First-principles data

MgZrZn2 (space group Fm-3m), (110) surface, 6.9 Å film; GAM; work function 4.28 eV
corundum-type titanium(III) oxide, (11-20) face, 10.1 Å thick layer; GGA-PBEsol; work function 3.82 eV; vs observed: Ti2O3 (R-3c): work function = 3.9 eV (single crystal, (10-12) face, UHV cleaved)
MnPt2Zn8 (space group Immm), (010) face, 3.5 Å thick layer; r²SCAN+rVV10 (remark: not the ground state); work function 4.28 eV
NdRh2Ge2 (space group I4/mmm), (100) surface, 4.1 Å film; PBEsol+SOC; work function 4.16 eV
Ta4Nb3 (space group R-3m), (0001) face, 6.6 Å thick layer; HSE; work function 3.74 eV
ScNbRuRh (space group F-43m), (110) face, 11.2 Å thick layer; HSE; work function 4.31 eV
Ba3Al2Ge2 (space group Immm), (100) surface, 8.6 Å film; r²SCAN; work function 2.69 eV
TiMoGe4 (space group F222), (110) face, 6.4 Å thick layer; HSE; work function 4.44 eV
Ni4Si (space group I4/m), (110) face, 3.8 Å thick layer; r²SCAN; work function 4.71 eV
InSn3Se4 (space group P4/mmm), (110) face, 8.9 Å thick layer; GGA-PBEsol; work function 4.27 eV
Li3OsO4 (space group C2/m), (010) face, 7.2 Å thick layer; r²SCAN+D3(BJ) (remark: not the ground state); work function 4.93 eV
Sc2Fe3Cu (space group P63/mmc), (10-10) face, 4.2 Å thick layer; HSE; work function 3.05 eV